{"formula": "InGaZnO₄ quenched into the amorphous state at 270 K ps⁻¹", "case": "O atom (neighbours Ga at 1.82 Å (which has 4 O), In at 2.14 Å (5 O), In at 2.20 Å (6 O)), defect-free quenched configuration #4, spectral broadening 1 eV, measured ZnO peak used as the energy calibration standard", "xc": "LAK with a full core hole on r2SCAN geometries", "remark": "such values missed their lab check; a learned potential made the glass", "O K-edge absorption threshold (taken at a cross-section of 0.25 Mb) [eV]": 531.58, "O K-edge XAS centroid (528–548 eV) [eV]": 538.51, "location of the 1st of 4 maxima in the O K-edge absorption cross-section [eV]": 533.7, "energy position of oxygen K-edge XANES peak 2 of 4 [eV]": 535.7, "energy position of peak 3 of 4 in the O K-edge absorption spectrum [eV]": 538.8, "O K-edge XANES peak energy (peak 4 of 4) [eV]": 547.0}